{"formula": "monoclinic Ba₄Bi₂S", "sg": "C2/m", "case": "(010) face, t_film = 9.6 Å", "xc": "DFT-PBEsol", "electron affinity [eV]": 2.07}
{"formula": "tetragonal BiNbO₄", "sg": "I4₁/a", "case": "(001) face, t_film = 8.4 Å", "xc": "DFT-HSE06", "electron affinity [eV]": 3.86}
{"formula": "orthorhombic ordered InP₀.₅As₀.₅", "sg": "Pmn2₁", "case": "(110) face, t_film = 8.2 Å", "xc": "optB86b-vdW", "electron affinity [eV]": 4.22}
{"formula": "Ga2Al3PAs4", "sg": "R3m", "case": "(11-20) surface, 8.0 Å film", "xc": "HISS", "electron affinity [eV]": 3.97}
{"formula": "trigonal RbLiSnCl₆", "sg": "P312", "case": "(112̄0) face, t_film = 9.7 Å", "xc": "DFT-PBEsol", "electron affinity [eV]": 5.26}
{"formula": "TlSe-type KInS2", "sg": "I4/mcm", "case": "(101) surface, 12.6 Å film", "xc": "MGGAC", "electron affinity [eV]": 1.89}
{"formula": "orthorhombic Tl₂Cu₂GeTe₄", "sg": "Fmm2", "case": "(110) face, t_film = 4.1 Å", "xc": "DFT-HSE06", "electron affinity [eV]": 4.25}
{"formula": "ZrS₂I₂", "case": "selenium substituting for iodine (Se_{I}) in a sheet, 1 in every 12 substituted", "xc": "DFT-r2SCAN", "electron affinity [eV]": 5.58}
{"formula": "MgBiS₂Br", "case": "slab cut parallel to the (100) plane, ≈13-Å-thick layer with the outermost Bi substituted by La, indices in the ordered crystal's lattice basis", "xc": "HISS", "electron affinity [eV]": 1.92}
{"formula": "rhombohedral Ti₂Fe₃Sb₂", "sg": "R3m", "case": "(112̄0) face, t_film = 4.2 Å", "xc": "DFT-HSE06", "electron affinity [eV]": 3.77}
{"formula": "rhombohedral RhAl₃S₆", "sg": "R3̄", "case": "(112̄0) face, t_film = 6.0 Å", "xc": "DFT-r2SCAN", "electron affinity [eV]": 5.56}
{"formula": "CaSn2Te3", "case": "(001) film, about 13 Å thick ({110} on the underlying cubic axes), with Se for the outermost Te", "xc": "DFT-PBEsol", "electron affinity [eV]": 4.39}